[r2SCAN+rVV10] α-quartz SiO2(10-10) with 7.6 vicinal silanols per nm², after replacing 0.8 OH per nm² by F, lateral cell area of 1.31 nm² (remark: from a provisional projection): mean ICOHP per F–Si bond, added F with 1 Si neighbours = -8.73 eV, mean ICOBI per F–Si bond, added F with 1 Si neighbors = 0.63